Simulation summary

Q: What does r2SCAN give for an O atom (bonded to 1 Ga and 2 Zn; 1.72 Å from the defect) at interstitial H (charge -1; as a hydroxyl; nearest metals Ga at 2.6 Å, Zn at 2.6 Å, Ga at 2.7 Å, Zn at 2.7 Å and In at 3.0 Å) in a-InGaZnO4 model prepared by cooling at 270 K/ps (remark: such values missed their lab check; a learned potential made the glass; it may ionize in a larger cell; metals trap two of the electrons, and in HSE06 such forms are almost never as stable as charge +1; includes a lasting rearrangement of the glass)?
A: The NQCC C_Q for ¹⁷O is 4.71 MHz and the quadrupole asymmetry parameter η is 0.70.